Computed values

Calculations on tetragonal Ni₃Pd₂ (I4/mmm, no. 139) with PBE yield a magnetization M of 0.51 Bohr magnetons per atom.
Calculations on tetragonal ordered ZnS₀.₅Se₀.₅ (P4̄m2, no. 115) (+0.8% biaxial strain in the (110) plane) with PBE yield a perpendicular strain ε⊥ along the (110) normal of -0.924 %.
With r2SCAN, we obtain for trigonal HfZr₂O₆ (P3̄m1, no. 164) (at 7.5 GPa) a conduction-band effective mass of 0.92 m₀.
With LDA (VWN), we obtain for Ni4GeSi3 (Pm) (+1.6% biaxial strain in the (001) plane) a DOS within ~0.2 eV of EF of 0.281 states/eV per atom.
Calculations on coesite (silicon dioxide) (C2/c, no. 15) (+1.5% biaxial strain in the (001) plane) with non-SCC DFTB (tight binding) yield a strain-induced change in total energy of 2.914 meV atom⁻¹ and a mean in-plane stress (negative in compression) of 2.889 GPa.
Calculations on tetragonal ordered AlP₀.₈As₀.₂ (I4̄m2, no. 119) with PBE+D3 (remark: doubtful: it includes the strain energy of another functional's geometry) yield a formation energy of -0.60 eV/atom.
With PET-OMat-S (machine-learned potential), we obtain for NiO (R-3m) (+3% biaxial strain in the (0001) plane) a strain-induced change in total energy of 16.32 meV atom⁻¹ and a mean in-plane stress (negative in compression) of 9.456 GPa.
With PET-OMAD-S (machine-learned potential), we obtain for tetragonal InBaKP₂ (P4̄m2, no. 115) (remark: without LO-TO splitting) a maximum zone-center phonon frequency (no LO-TO splitting) of 275 1/cm.